DFT results

With PBE, we obtain for tetragonal AuCuAs [P4/nmm] a density of states within about 0.2 eV of the Fermi level of 0.359 states/eV per atom.
Calculations on rhombohedral TiMoCSi [R3m] with TPSS yield a density of states within about 0.2 eV of the Fermi level of 0.767 states/eV per atom and a mean Fermi velocity of 3.433 10⁵ m/s.
Calculations on tetragonal FeCo<sub>2</sub>Pd<sub>2</sub> [I4/mmm] with TPSS yield a density of states within about 0.2 eV of the Fermi level of 0.775 states/eV per atom, a spin polarisation near the Fermi level of -65.21 % and a largest spin moment on one atom of 2.721 μB.
Calculations on trigonal LiTi<sub>3</sub>S<sub>6</sub> [P-3m1] (+3% (0001) biaxial strain) with PBE+D3(BJ) yield a density of states within about 0.2 eV of the Fermi level of 0.458 states/eV per atom, an energy relative to the unstrained cell of 16.42 meV/atom and a mean in-plane stress, positive in tension of 4.923 GPa.
Calculations on orthorhombic GaAlNP [Pmm2] with PBE (remark: doubtful) yield a density of states within about 0.2 eV of the Fermi level of 0.037 states/eV per atom.
With PBEsol, we obtain for tetragonal SrPd<sub>2</sub>As<sub>2</sub> [P4/nmm] (remark: doubtful) a density of states within about 0.2 eV of the Fermi level of 0.499 states/eV per atom.
Calculations on LiAg3 [I4/mmm] (+1.5% biaxial strain in the (001) plane, other dimensions held) with PBE yield a density of states within about 0.2 eV of the Fermi level of 0.295 states/eV per atom, a mean Fermi velocity of 10.73 10⁵ m/s, an energy relative to the unstrained cell of 3.447 meV/atom and a mean in-plane stress, positive in tension of 2.029 GPa.
With PBEsol, we obtain for tetragonal TiRu [P4/nmm] a density of states within about 0.2 eV of the Fermi level of 0.838 states/eV per atom and a mean Fermi velocity of 3.281 10⁵ m/s.
With rSCAN, we obtain for body-centered cubic Ag a density of states within about 0.2 eV of the Fermi level of 0.271 states/eV per atom, a mean Fermi velocity of 14.38 10⁵ m/s, an elastic constant C11 of 96.55 GPa, an elastic constant C12 of 106.2 GPa and an elastic constant C44 of 58.60 GPa.
Calculations on trigonal Cr<sub>3</sub>NiSb<sub>4</sub> [P-3m1] with LDA yield a density of states within about 0.2 eV of the Fermi level of 0.755 states/eV per atom, a spin polarisation near the Fermi level of -1.01 % and a largest spin moment on one atom of 2.734 μB.
With r2SCAN, we obtain for LaZr3Si4 [Pm] a density of states within about 0.2 eV of the Fermi level of 0.427 states/eV per atom.
With BLYP, we obtain for orthorhombic TiNb [Pmm2] a density of states within about 0.2 eV of the Fermi level of 1.526 states/eV per atom.
Calculations on Pd3In4 [I4/mmm] with PBEsol yield a density of states within about 0.2 eV of the Fermi level of 0.258 states/eV per atom.
With PBEsol, we obtain for Cr2FeRuN [P4/mmm] (+1% biaxial strain in the (110) plane) a density of states within about 0.2 eV of the Fermi level of 1.208 states/eV per atom, an energy relative to the unstrained cell of 3.957 meV/atom and a mean in-plane stress, positive in tension of 5.925 GPa.
With PBE, we obtain for monoclinic PdNiGeSi [Pm] (+4.5% biaxial (001) strain at constant perpendicular cell length) a density of states within about 0.2 eV of the Fermi level of 0.314 states/eV per atom, an energy relative to the unstrained cell of 48.77 meV/atom and a mean in-plane stress, positive in tension of 10.78 GPa.
Calculations on Hf2MoCN2 [P3m1, trigonal] with revPBE yield a density of states within about 0.2 eV of the Fermi level of 0.352 states/eV per atom.
With PBE, we obtain for monoclinic ordered Hf<sub>0.6</sub>Zr<sub>0.4</sub>C [C2/m] (-0.8% strain applied along the [001] axis) a density of states within about 0.2 eV of the Fermi level of 0.143 states/eV per atom, an energy relative to the unstrained cell of 1.040 meV/atom and a uniaxial stress, positive in tension of -3.163 GPa.
With r2SCAN, we obtain for orthorhombic TiNbSi<sub>4</sub> [F222] (-3.6% (010) biaxial strain) a density of states within about 0.2 eV of the Fermi level of 0.244 states/eV per atom, an energy relative to the unstrained cell of 64.75 meV/atom and a mean in-plane stress, positive in tension of -21.48 GPa.
Calculations on monoclinic CuZr [Cm] (-3% (010) biaxial strain) with revPBE yield a density of states within about 0.2 eV of the Fermi level of 1.023 states/eV per atom.
With PBE, we obtain for tetragonal CuBiOTe [P4/nmm] (+1% biaxial (001) strain at constant perpendicular cell length) a density of states within about 0.2 eV of the Fermi level of 0.105 states/eV per atom, an energy relative to the unstrained cell of 1.805 meV/atom and a mean in-plane stress, positive in tension of 1.579 GPa.
With SCAN, we obtain for cubic RuNi<sub>2</sub>Ge [Fm-3m] (in the unit cell of RuNi<sub>2</sub>Sn) a density of states within about 0.2 eV of the Fermi level of 0.802 states/eV per atom, a mean Fermi velocity of 3.887 10⁵ m/s, a spin polarisation near the Fermi level of -34.84 % and a largest spin moment on one atom of 1.722 μB.
With MS2, we obtain for B1 TaC (+2.25% (110) biaxial strain) a density of states within about 0.2 eV of the Fermi level of 0.314 states/eV per atom and a mean Fermi velocity of 9.511 10⁵ m/s.
With PBE, we obtain for cubic PbCaFeNbO<sub>6</sub> [F-43m] (remark: not the ground state; doubtful) a density of states within about 0.2 eV of the Fermi level of 0.589 states/eV per atom and a spin polarisation near the Fermi level of -58.79 %.
With r2SCAN, we obtain for CaGe2 [P6/mmm] a density of states within about 0.2 eV of the Fermi level of 0.380 states/eV per atom and a mean Fermi velocity of 8.205 10⁵ m/s.